Computed values

[MS-B86bl] Bi₆AuPd₃Sb₂ [R-3], (0001) face, 7.9 Å film (remark: doubtful: the cells may differ in a second way, such as a distortion that only some of them made, so their differences needn't come from the stated change): E_vac − EF = 3.98 eV
[rVV10] TcAg₂I₆ [R-3]: near-Fermi-level density of states (DOS, window half-width ≈ 0.4 eV) = 0.872 states/eV per atom